Within DFT-PBEsol, La3YBi4 (Cmmm) is found to have a cell volume per atom of 34.0 A^3/atom.
Within DFT-HSE06, a (110)-cut slab of Ir<sub>4</sub>Co<sub>5</sub> (~11 Å thick ({100} of the parent cubic lattice), outermost Co replaced by Ni) is found to have a computed energy band gap of 0.00 eV.